Calculated properties

HISS run on tetragonal Cd2GeSe4(101) slab (space group I-42m, #121), 21.0 Å thin film finished: calculated energy gap = 2.7 eV
r2SCAN run on RuRh4 (space group R-3m) finished: calculated energy gap = 0.0 eV
LDA run on rhombohedral MgSc4PdCu2 (space group R-3m, #166) finished: calculated energy gap = 0.0 eV
r2SCAN+rVV10 run on Rh4Ni (space group I4/mmm), (101) surface, 7.9 Å film finished: calculated energy gap = 0.0 eV
LDA run on MgRuAs (space group P-62m), (10-10) surface, 5.8 Å film finished: calculated energy gap = 0.0 eV
N12-SX run on monoclinic SrGaTaO5(110) slab (space group C2/c, #15), 10.4 Å thin film finished: calculated energy gap = 5.4 eV
HSE06 run on Sn5Te6 (space group C2/m), (110) surface, 18.6 Å film finished: calculated energy gap = 0.0 eV
HSE06 run on CoPSe (space group Pca21), (010) surface, 11.1 Å film finished: calculated energy gap = 1.5 eV